With PET-OMAD-S+D3(BJ) (machine-learned potential), we obtain for ordered Cd0.4Hg0.6S0.4Te0.6 [R3m] a lowest zone-center optical phonon frequency (negative if imaginary) of 10.35 cm-1. With optPBE-vdW, we obtain for P2SrTl2 [P63/mmc] a lowest zone-center optical phonon frequency (negative if imaginary) of 17.68 cm-1.